Compound & Space group & System & Method & Remark & Result \\
\hline
InCdAg$_{2}$ & No. 25 & - & SevenNet-l3i5 (machine-learned potential) & without LO-TO splitting & highest optical phonon frequency at Γ 130 1/cm \\
SnFe$_{3}$ & No. 194 & spin-restricted & r2SCAN meta-GGA & doubtful: it includes the strain energy of another functional's geometry & energy relative to the ferromagnetically initialized state 1031 meV per Fe atom \\
lithium formate monohydrate (LiCH$_{3}$O$_{3}$) & - & - & optB88-vdW & - & conduction-band effective mass 3.08 m_e \\
NbLaBa$_{2}$O$_{6}$ & No. 225 & - & DFT (PBEsol) & - & lowest ω$_{opt}$(Γ) (< 0 if imaginary) -155.5 1/cm; ε$_{∞}$ (isotropic average) 4.890; mean long-wavelength refractive index 2.211; optical birefringence (extraordinary minus ordinary) 0.000 \\